DFT results

Formula & Symmetry & Functional & Result \\
\hline
PrPt5 & P6/mmm & r2SCAN & ωp 4.97 eV; rms electron group velocity at EF 5.16 ×10⁵ m/s; bulk resistivity × electron mean free path 10.8 ×10⁻¹⁶ Ω m²; plasma frequency along the direction where it is lowest 4.31 eV; largest principal value of ωp 6.09 eV; ρ0λ along the best axis 7.30 ×10⁻¹⁶ Ω m² \\
orthorhombic Sn2Co2Ti & Pmmn, no. 59 & r2SCAN & ωp 3.00 eV; rms electron group velocity at EF 4.36 ×10⁵ m/s; bulk resistivity × electron mean free path 26.0 ×10⁻¹⁶ Ω m²; plasma frequency along the direction where it is lowest 1.18 eV; largest principal value of ωp 3.87 eV; ρ0λ along the best axis 16.0 ×10⁻¹⁶ Ω m² \\
cubic Co4FeSc & F-43m, no. 216 & r2SCAN & ωp 4.16 eV; rms electron group velocity at EF 2.97 ×10⁵ m/s; bulk resistivity × electron mean free path 11.1 ×10⁻¹⁶ Ω m²; transport spin polarisation 41 % \\
La5Pt6 & Cmmm & r2SCAN & ωp 3.66 eV; rms electron group velocity at EF 4.42 ×10⁵ m/s; bulk resistivity × electron mean free path 17.8 ×10⁻¹⁶ Ω m²; plasma frequency along the direction where it is lowest 3.28 eV; largest principal value of ωp 3.96 eV; ρ0λ along the best axis 16.1 ×10⁻¹⁶ Ω m² \\
tetragonal VNb5Sb2 & P-4m2, no. 115 & r2SCAN & ωp 2.17 eV; rms electron group velocity at EF 3.01 ×10⁵ m/s; bulk resistivity × electron mean free path 33.7 ×10⁻¹⁶ Ω m²; plasma frequency along the direction where it is lowest 2.06 eV; largest principal value of ωp 2.22 eV; ρ0λ along the best axis 33.1 ×10⁻¹⁶ Ω m² \\
tetragonal Sn4ZnPd3La2 & P-4m2, no. 115 & r2SCAN & ωp 4.50 eV; rms electron group velocity at EF 6.57 ×10⁵ m/s; bulk resistivity × electron mean free path 16.9 ×10⁻¹⁶ Ω m²; plasma frequency along the direction where it is lowest 3.35 eV; largest principal value of ωp 4.98 eV; ρ0λ along the best axis 13.8 ×10⁻¹⁶ Ω m² \\
tetragonal Pd9Mn2Nb & P4/mmm, no. 123 & r2SCAN & ωp 3.56 eV; rms electron group velocity at EF 3.65 ×10⁵ m/s; bulk resistivity × electron mean free path 16.3 ×10⁻¹⁶ Ω m²; plasma frequency along the direction where it is lowest 2.04 eV; largest principal value of ωp 4.11 eV; ρ0λ along the best axis 13.0 ×10⁻¹⁶ Ω m² \\
hexagonal InMg3 & P63/mmc, no. 194 & r2SCAN & ωp 6.80 eV; rms electron group velocity at EF 9.55 ×10⁵ m/s; bulk resistivity × electron mean free path 10.9 ×10⁻¹⁶ Ω m²; plasma frequency along the direction where it is lowest 6.79 eV; largest principal value of ωp 6.82 eV; ρ0λ along the best axis 10.8 ×10⁻¹⁶ Ω m² \\
tetragonal Rh5La2P2 & P4/mmm, no. 123 & r2SCAN & ωp 3.31 eV; rms electron group velocity at EF 5.51 ×10⁵ m/s; bulk resistivity × electron mean free path 26.7 ×10⁻¹⁶ Ω m²; plasma frequency along the direction where it is lowest 3.28 eV; largest principal value of ωp 3.38 eV; ρ0λ along the best axis 26.0 ×10⁻¹⁶ Ω m² \\
cubic ZrHf3N & Pm-3m, no. 221 & r2SCAN & ωp 4.30 eV; rms electron group velocity at EF 3.99 ×10⁵ m/s; bulk resistivity × electron mean free path 11.3 ×10⁻¹⁶ Ω m² \\
orthorhombic GaRh5Ti2 & Pbam, no. 55 & r2SCAN & ωp 2.88 eV; rms electron group velocity at EF 2.76 ×10⁵ m/s; bulk resistivity × electron mean free path 18.0 ×10⁻¹⁶ Ω m²; plasma frequency along the direction where it is lowest 2.33 eV; largest principal value of ωp 3.26 eV; ρ0λ along the best axis 14.4 ×10⁻¹⁶ Ω m² \\
orthorhombic Al3Au5Ca2 & Cmc21, no. 36 & r2SCAN & ωp 3.81 eV; rms electron group velocity at EF 5.56 ×10⁵ m/s; bulk resistivity × electron mean free path 20.2 ×10⁻¹⁶ Ω m²; plasma frequency along the direction where it is lowest 2.60 eV; largest principal value of ωp 4.79 eV; ρ0λ along the best axis 13.6 ×10⁻¹⁶ Ω m² \\
orthorhombic CoSc3Si2 & Pnma, no. 62 & r2SCAN & ωp 1.38 eV; rms electron group velocity at EF 1.65 ×10⁵ m/s; bulk resistivity × electron mean free path 45.4 ×10⁻¹⁶ Ω m²; plasma frequency along the direction where it is lowest 1.15 eV; largest principal value of ωp 1.60 eV; ρ0λ along the best axis 34.3 ×10⁻¹⁶ Ω m² \\
Er2Ni2Ga & Immm & r2SCAN & ωp 4.05 eV; rms electron group velocity at EF 4.58 ×10⁵ m/s; bulk resistivity × electron mean free path 14.6 ×10⁻¹⁶ Ω m²; plasma frequency along the direction where it is lowest 2.65 eV; largest principal value of ωp 5.17 eV; ρ0λ along the best axis 10.3 ×10⁻¹⁶ Ω m² \\
monoclinic PtY2Ge & P21/m, no. 11 & r2SCAN & ωp 2.06 eV; rms electron group velocity at EF 4.63 ×10⁵ m/s; bulk resistivity × electron mean free path 57.0 ×10⁻¹⁶ Ω m²; plasma frequency along the direction where it is lowest 0.97 eV; largest principal value of ωp 2.66 eV; ρ0λ along the best axis 36.9 ×10⁻¹⁶ Ω m² \\
orthorhombic In3IrLa & Pnma, no. 62 & r2SCAN & ωp 3.00 eV; rms electron group velocity at EF 4.75 ×10⁵ m/s; bulk resistivity × electron mean free path 27.9 ×10⁻¹⁶ Ω m²; plasma frequency along the direction where it is lowest 2.12 eV; largest principal value of ωp 4.22 eV; ρ0λ along the best axis 14.4 ×10⁻¹⁶ Ω m² \\
tetragonal Pd9Zr2Hf & P4/mmm, no. 123 & r2SCAN & ωp 2.35 eV; rms electron group velocity at EF 3.54 ×10⁵ m/s; bulk resistivity × electron mean free path 41.2 ×10⁻¹⁶ Ω m²; plasma frequency along the direction where it is lowest 1.96 eV; largest principal value of ωp 2.52 eV; ρ0λ along the best axis 39.5 ×10⁻¹⁶ Ω m² \\
tetragonal Au4CoSc5 & P4/mmm, no. 123 & r2SCAN & ωp 4.62 eV; rms electron group velocity at EF 5.17 ×10⁵ m/s; bulk resistivity × electron mean free path 12.9 ×10⁻¹⁶ Ω m²; plasma frequency along the direction where it is lowest 2.26 eV; largest principal value of ωp 5.43 eV; ρ0λ along the best axis 9.83 ×10⁻¹⁶ Ω m² \\
orthorhombic Ir4Sc4Y3 & Immm, no. 71 & r2SCAN & ωp 2.35 eV; rms electron group velocity at EF 2.89 ×10⁵ m/s; bulk resistivity × electron mean free path 28.6 ×10⁻¹⁶ Ω m²; plasma frequency along the direction where it is lowest 1.85 eV; largest principal value of ωp 2.74 eV; ρ0λ along the best axis 20.6 ×10⁻¹⁶ Ω m² \\
tetragonal Ta5HfB4 & P4/m, no. 83 & r2SCAN & ωp 4.91 eV; rms electron group velocity at EF 5.99 ×10⁵ m/s; bulk resistivity × electron mean free path 12.6 ×10⁻¹⁶ Ω m²; plasma frequency along the direction where it is lowest 4.45 eV; largest principal value of ωp 5.72 eV; ρ0λ along the best axis 9.32 ×10⁻¹⁶ Ω m² \\
TlNiIO6 & P312 & r2SCAN & ωp 0.67 eV; rms electron group velocity at EF 1.74 ×10⁵ m/s; bulk resistivity × electron mean free path 309 ×10⁻¹⁶ Ω m²; plasma frequency along the direction where it is lowest 0.65 eV; largest principal value of ωp 0.69 eV; ρ0λ along the best axis 303 ×10⁻¹⁶ Ω m² \\
orthorhombic WTiB & Fmmm, no. 69 & r2SCAN & ωp 4.32 eV; rms electron group velocity at EF 3.83 ×10⁵ m/s; bulk resistivity × electron mean free path 10.7 ×10⁻¹⁶ Ω m²; plasma frequency along the direction where it is lowest 3.33 eV; largest principal value of ωp 5.40 eV; ρ0λ along the best axis 7.24 ×10⁻¹⁶ Ω m² \\
Y2Rh4ZnGe3 & P-4m2 & r2SCAN & ωp 3.95 eV; rms electron group velocity at EF 4.05 ×10⁵ m/s; bulk resistivity × electron mean free path 14.7 ×10⁻¹⁶ Ω m²; plasma frequency along the direction where it is lowest 3.07 eV; largest principal value of ωp 4.32 eV; ρ0λ along the best axis 12.0 ×10⁻¹⁶ Ω m² \\
Er5Pt2Bi & I4/mcm & r2SCAN & ωp 1.89 eV; rms electron group velocity at EF 2.22 ×10⁵ m/s; bulk resistivity × electron mean free path 33.2 ×10⁻¹⁶ Ω m²; plasma frequency along the direction where it is lowest 1.81 eV; largest principal value of ωp 2.04 eV; ρ0λ along the best axis 30.4 ×10⁻¹⁶ Ω m² \\
tetragonal InRh5Ca2As2 & P4/mbm, no. 127 & r2SCAN & ωp 3.18 eV; rms electron group velocity at EF 4.63 ×10⁵ m/s; bulk resistivity × electron mean free path 23.8 ×10⁻¹⁶ Ω m²; plasma frequency along the direction where it is lowest 1.78 eV; largest principal value of ωp 4.91 eV; ρ0λ along the best axis 10.6 ×10⁻¹⁶ Ω m² \\
cubic Cd2AuAg & Fm-3m, no. 225 & r2SCAN & ωp 8.75 eV; rms electron group velocity at EF 15.0 ×10⁵ m/s; bulk resistivity × electron mean free path 9.66 ×10⁻¹⁶ Ω m² \\
trigonal Al2Cr3VC2 & P3m1, no. 156 & r2SCAN & ωp 2.10 eV; rms electron group velocity at EF 1.91 ×10⁵ m/s; bulk resistivity × electron mean free path 24.8 ×10⁻¹⁶ Ω m²; plasma frequency along the direction where it is lowest 0.64 eV; largest principal value of ωp 2.53 eV; ρ0λ along the best axis 17.4 ×10⁻¹⁶ Ω m² \\
LiCd3 & P63/mmc & r2SCAN & ωp 7.00 eV; rms electron group velocity at EF 12.0 ×10⁵ m/s; bulk resistivity × electron mean free path 12.4 ×10⁻¹⁶ Ω m²; plasma frequency along the direction where it is lowest 6.78 eV; largest principal value of ωp 7.11 eV; ρ0λ along the best axis 12.3 ×10⁻¹⁶ Ω m² \\
monoclinic AgCoLa & C2/m, no. 12 & r2SCAN & ωp 1.85 eV; rms electron group velocity at EF 2.29 ×10⁵ m/s; bulk resistivity × electron mean free path 35.6 ×10⁻¹⁶ Ω m²; plasma frequency along the direction where it is lowest 1.53 eV; largest principal value of ωp 2.20 eV; ρ0λ along the best axis 26.1 ×10⁻¹⁶ Ω m² \\
Zr3TiRu4 & Pmmm & r2SCAN & ωp 4.71 eV; rms electron group velocity at EF 7.55 ×10⁵ m/s; bulk resistivity × electron mean free path 17.1 ×10⁻¹⁶ Ω m²; plasma frequency along the direction where it is lowest 4.54 eV; largest principal value of ωp 4.81 eV; ρ0λ along the best axis 16.4 ×10⁻¹⁶ Ω m² \\
rhombohedral RhTi2C & R-3m, no. 166 & r2SCAN & ωp 4.22 eV; rms electron group velocity at EF 3.80 ×10⁵ m/s; bulk resistivity × electron mean free path 11.3 ×10⁻¹⁶ Ω m²; plasma frequency along the direction where it is lowest 3.44 eV; largest principal value of ωp 4.57 eV; ρ0λ along the best axis 9.99 ×10⁻¹⁶ Ω m² \\
cubic AlIrRhMn & F-43m, no. 216 & r2SCAN & ωp 4.37 eV; rms electron group velocity at EF 4.73 ×10⁵ m/s; bulk resistivity × electron mean free path 12.8 ×10⁻¹⁶ Ω m² \\